Ge–O bond cleavage in GeH2(SiH3)-OH (a cluster model of SiGe) by HF2⁻ in aqueous solution, 3 further explicit waters, etchant at 1 mol/L, associative path; DLPNO-CCSD(T)/CBS//B3LYP-D4 plus ωB97M-V/SMD solvation (remark: this method missed its lab check); Gibbs free energy of association of the separated reactants into the reactant complex at 25 °C: 22.5 kJ/mol; ΔG for forming the first intermediate, an adduct, from the separate reactants at 25 °C: 49.8 kJ/mol; ΔG‡ of TS2 (2 H transfers) measured from the separated reactants at 25 °C: 65.5 kJ/mol; free energy of intermediate 2 (an adduct) with respect to the isolated reactants at 25 °C: 30.2 kJ/mol; relative Gibbs energy of the post-reaction complex (25 °C, separated reactants as zero): 15.7 kJ/mol
gas-phase dissociative ionization e⁻ + IrMeCl → IrCl + CH3⁺ + 2 e⁻; ωB97M-V//ωB97X-D3(BJ) (remark: not checked against measurements; a ground state's spin is unsure); thermochemical onset at 0 K: 12.33 eV